First-principles data

formula & space group & system & theory & calculated band gap [eV] \\
\hline
LiZrCoSi & F-43m & on the lattice of LiZrIrSi & HSE06 & 1.59 \\